DFT results

## delta′-NbN [P6₃/mmc, #194], C incorporated on the N sublattice (C_N), 1 in 18
DFT (PBE) results
ΔE_sub: 1.02 eV

## PdTa₂N₃Br₃ [Cm, #8], Te incorporated on the Br sublattice (Te_Br) (site 3 of 3), 1 in 9
SevenNet-0+D3(BJ) (machine-learned potential) results
ΔE_sub: 1.18 eV

## stannite Cu₂CdSnSe₄, Ga incorporated on the Sn sublattice (Ga_Sn), 1 in 4
DFT (PBEsol) results
ΔE_sub: -0.48 eV

## spinel Si₃N₄, B incorporated on the Si sublattice (B_Si) (4-fold site), 1 in 12
DFT (PBE) results
ΔE_sub: 3.29 eV

## Al₆PAs₃Sb₂ [P1, #1], Ge incorporated on the As sublattice (Ge_As) (site 3 of 3), 1 in 6
DFT (PBE) results
ΔE_sub: 1.38 eV

## Mg₄P₂Se [P4/mmm, #123], Cl incorporated on the Se sublattice (Cl_Se), 1 in 4
DFT (PBEsol) results
remark: doubtful: it includes the strain energy of another functional's geometry
ΔE_sub: -1.38 eV

## MgCd4Se3Te2 [Cm], Ga substituting for Cd (site 4 of 4), 1 in 12
r2SCAN meta-GGA results
remark: doubtful: it includes the strain energy of another functional's geometry
ΔE_sub: 1.13 eV

## proustite Ag₃AsS₃, P incorporated on the As sublattice (P_As), 1 in 4
PET-OMat-S (machine-learned potential) results
remark: doubtful: it relaxed to a cell whose proportions differ from the given one's by over 8%
ΔE_sub: -0.01 eV

## Nb₅C₂N₃ [Cm, #8], Ta incorporated on the Nb sublattice (Ta_Nb) (site 3 of 5), 1 in 15
DFT (PBE) results
ΔE_sub: -0.05 eV

## Ga₅BP₆ [P3m1, #156], S incorporated on the P sublattice (S_P) (site 3 of 6), 1 in 18
MS2 results
remark: doubtful: it includes the strain energy of another functional's geometry
ΔE_sub: 0.61 eV

## AgAl [Pm, #6], Zn incorporated on the Al sublattice (Zn_Al) (site 2 of 4), 1 in 16
r2SCAN meta-GGA results
ΔE_sub: 0.06 eV

## Ni₂Al₅ [P6₃/mmc, #194], Ag incorporated on the Ni sublattice (Ag_Ni) (9-fold site), 1 in 8
DFT (PBEsol) results
ΔE_sub: 2.40 eV

## Al₄PAs₂Sb [Pm, #6], Ge incorporated on the Sb sublattice (Ge_Sb), 1 in 4
PET-OMat-S+D3(BJ) (machine-learned potential) results
ΔE_sub: 0.53 eV

## Ga2NP [R3m], S substituting for P, 1 in 7
DFT (PBEsol) results
ΔE_sub: -0.69 eV

## InAl₂P₃ [P3m1, #156], Cd incorporated on the In sublattice (Cd_In), under -2.4% of biaxial strain in the (0001) plane ({111} on the underlying cubic axes), 1 in 4
PET-MAD-S 1.6 (machine-learned potential) results
ΔE_sub: 0.78 eV

## Ag₄Br₃Cl [Pm3̄m, #221], Pb incorporated on the Ag sublattice (Pb_Ag) (next to 6 Br), 1 in 16
r2SCAN meta-GGA results
remark: doubtful: it includes the strain energy of another functional's geometry
ΔE_sub: 0.74 eV

## pyrargyrite (Ag3SbS3) [R3c], As substituting for Sb, 1 in 6
r²SCAN+D3(BJ)-ATM results
remark: doubtful: it includes the strain energy of another functional's geometry
ΔE_sub: 0.31 eV

## rhombohedral Sb, In substitutional (In_Sb), 1 in 32
PET-MAD-S 1.6 (machine-learned potential) results
ΔE_sub: -0.02 eV

## pyrochlore Y2Ge2O7 [Fd-3m], Al substituting for Ge, 1 in 8
DFT (PBE) results
ΔE_sub: -1.37 eV

## Al₈As₇Bi [Pmm2, #25], Ga incorporated on the Al sublattice (Ga_Al) (site 4 of 6), 1 in 16
PET-OMat-S+D3(BJ) (machine-learned potential) results
ΔE_sub: 0.24 eV

## SnGe₂Se₂Te [P3m1, #156], In incorporated on the Sn sublattice (In_Sn), 1 in 4
DFT (PBEsol) results
ΔE_sub: 0.13 eV

## WGeSi [I4mm, #107], Zn incorporated on the Ge sublattice (Zn_Ge), 1 in 9
DFT (PBEsol) results
ΔE_sub: 0.35 eV

## SiO₂ [P1, #1], B incorporated on the Si sublattice (B_Si) (site 2 of 4), 1 in 8
MACE-MPA-0 (machine-learned potential) results
ΔE_sub: 3.68 eV

## WMoSe4 [P-6m2], Re substituting for Mo, 1 in 4
PET-OMat-S+D3(BJ) (machine-learned potential) results
ΔE_sub: 1.28 eV